Simulation summary

crystal; symmetry; system; theory; effective plasma frequency ωp from the DMFT optical spectral weight below 0.5 eV [eV]
orthorhombic TbFe4Si2; #58; -; r²SCAN+DMFT at 600 K with a fixed double counting, paramagnetic, from the conductivity under 0.5 eV; 3.62
orthorhombic YCoNi; #74; -; r²SCAN+DMFT at 600 K with a fixed double counting, paramagnetic, from the conductivity under 0.5 eV; 4.06
Zr2Fe3Ir; R-3m; -; r²SCAN+DMFT at 600 K with a fixed double counting, paramagnetic, from the conductivity under 0.5 eV; 4.36
orthorhombic TiRuO4; #65; -; r²SCAN+DMFT at 600 K with no U on the anions, paramagnetic, from the conductivity under 0.5 eV; 2.75
orthorhombic Ti4N; #65; -; r²SCAN+DMFT at 600 K with no U on the anions, paramagnetic, from the conductivity under 0.5 eV; 3.24
orthorhombic Mn5Ga3; #65; u: 6.0, j: 0.3, double counting: fixed, bands: r2scan, kelvin: 600, wavelength: 5000; r²SCAN+DMFT at 600 K with U = 6 eV, J = 0.3 eV and a fixed double counting, paramagnetic, from the conductivity under 0.5 eV; 4.70
trigonal MnCo3Ge2; #164; double counting: fixed, bands: r2scan, kelvin: 600, wavelength: 5000; r²SCAN+DMFT at 600 K with a fixed double counting, paramagnetic, from the conductivity under 0.5 eV; 3.49
DyFe5B2; Immm; -; r²SCAN+DMFT at 600 K with a fixed double counting, paramagnetic, from the conductivity under 0.5 eV; 4.70
trigonal Mn2Co3Al; #164; double counting: fixed, bands: r2scan, kelvin: 600, wavelength: 5000; r²SCAN+DMFT at 600 K with a fixed double counting, paramagnetic, from the conductivity under 0.5 eV; 3.51